First-principles data

gaseous GeCl4(NH3) (name: amminetetrachlorogermanium) was studied in ωB97X-D3(BJ), where its largest Cl–Ge–N bond angle equals 180 degrees.